Computed values

Q: What does transition-state theory on HSE06-D3(BJ)//r2SCAN+rVV10 with a ωB97M-V cluster correction give for the reaction O-H* + O-SiMe(OMe)2* → (O)2SiMe(OMe)* + MeOH (later ligand exchange; following O-H* + SiMe(OMe)3 → O-SiMe(OMe)2* + MeOH; the grafted Si is bonded to one O of the surface) on OH-functionalized amorphous SiO2 (4.1 groups/nm²) (1.45 nm² cell) (remark: r2SCAN+rVV10 missed its lab check on barriers; one patch of a glass that a learned potential made)?
A: The log10 of the first-order rate constant for barrier crossing in 1/s at 100 °C is -5.3, the log10 of the first-order rate constant for barrier crossing in 1/s at 200 °C is -1.8, the log10 of the first-order rate constant for barrier crossing in 1/s at 300 °C is 0.5 and the log10 of the first-order rate constant for barrier crossing in 1/s at 400 °C is 2.1.

Task: estimate the transition-state theory on HSE06-D3(BJ)//r2SCAN+rVV10 result for the reaction PH* → P* + H* (decomposition of an adsorbed fragment; the group's H moves to a surface Si atom that is two bonds from its site) bridging the two atoms of one dimer (Si and Si) on otherwise clean Si0.5Ge0.5(001)-(2×1) strained to the Si lattice constant (−2.0%) (2.36 nm² cell) (remark: r2SCAN+rVV10 missed its lab check on barriers; one random arrangement of the alloy).
Answer: log k (base 10, s⁻¹), 400 °C 5.6, log k (base 10, s⁻¹), 600 °C 7.2, log k (base 10, s⁻¹), 800 °C 8.3 and log k (base 10, s⁻¹), 1000 °C 9.0

Task: estimate the transition-state theory on rev-vdW-DF2//r2SCAN+rVV10 result for the reaction Ta-N-H* + AlCl3 → Ta-N-AlCl2* + HCl (next cycle's ligand exchange; following N-H* + TaCl5 → N-TaCl4* + HCl and then N-TaCl4* + NH3 → N-TaCl3(NH2)* + HCl and then N-TaCl3(NH2)* + NH3 → N-TaCl2(NH2)2* + HCl and then N-TaCl2(NH2)2* + NH3 → N-TaCl(NH2)3* + HCl and then N-TaCl(NH2)3* + NH3 → N-Ta(NH2)4* + HCl; the grafted Ta is bonded to one NH of the surface) on β-Si3N4(0001) with 6.0 NH2 and 6.0 NH per nm² (1.50 nm² cell) (remark: r2SCAN+rVV10 missed its lab check on barriers; a higher saddle may lie on the way; a lower path may exist; the products lie above the transition state).
Answer: log k (k in s⁻¹) for crossing the barrier from an intermediate, 100 °C -2.9, log k (k in s⁻¹) for crossing the barrier from an intermediate, 200 °C 0.4, log k (k in s⁻¹) for crossing the barrier from an intermediate, 300 °C 2.6 and log k (k in s⁻¹) for crossing the barrier from an intermediate, 400 °C 4.1